{"compound": "gaseous OsOCl⁻", "system": "singlet, anion of: chlorooxoosmium", "method": "ωB97X-D3(BJ)", "harmonic wave number ν̃ of vibration 1 of 4 in order of increasing energy [cm⁻¹]": 49, "harmonic wave number ν̃ of vibration 2 of 4 in order of increasing energy [cm⁻¹]": 52, "harmonic wave number ν̃ of vibration 3 of 4 in order of increasing energy [cm⁻¹]": 331, "harmonic wave number ν̃ of vibration 4 of 4 in order of increasing energy [cm⁻¹]": 954}
{"compound": "wurtzite-structure GaN with 4.17% of its cation sites occupied by Sb", "system": "zero stress, single Ga₄₆Sb₂N₄₈ SQS, monodomain state", "method": "DFT (LDA)", "remark": "not checked against measurements", "stiffness tensor element c11 [GPa]": 341, "stiffness tensor element c12 [GPa]": 133, "stiffness tensor element c13 [GPa]": 101, "stiffness tensor element c33 [GPa]": 372, "stiffness tensor element c44 [GPa]": 89}
{"compound": "a-SiO₂ surface terminated by 4.1 Si-CH₃ nm⁻²", "system": "methoxo(methyl)bis(methylcyclopentadienyl)hafnium adsorbed, slab cell with a surface area of 1.45 nm²", "method": "r2SCAN+rVV10", "remark": "one patch of a glass that a learned potential made; the slab may have a lower form", "Δμ per cell on adsorption (positive for positive end outward) [e Å]": -0.29, "shift in the adsorption energy due to zero-point vibrations [eV]": 0.02, "ΔS_ads^harm at 250 °C, 1 bar [J/(mol K)]": -201}
{"compound": "orthorhombic intermetallic K₂Au₃", "space_group": "Immm, #71", "system": "r2SCAN-relaxed structure, a < b < c", "method": "LAK + Boltzmann transport with a constant mean free path", "remark": "not checked against measurements", "three-axis average of the transverse orbital MR at a field-mean free path product of 100 T nm [%]": 1.0, "three-axis average of the transverse orbital MR at a field-mean free path product of 1000 T nm [%]": 27, "orbital magnetoresistance with field parallel to current (average of three axes, B times mean free path = 100 T nm) [%]": 0.40, "orbital magnetoresistance with field parallel to current (average of three axes, B times mean free path = 1000 T nm) [%]": 8.4}